Task: estimate the HSE06 on r2SCAN geometries result for an O atom (bonded to 1 In, 1 Ga and 2 Zn at 1.97 to 2.16 Å) in amorphous InGaZnO4 (defect-free, quenched sample 2) (remark: such values missed their lab check; a learned potential made the glass).
Answer: ¹⁷O QCC (C_Q) 2.63 MHz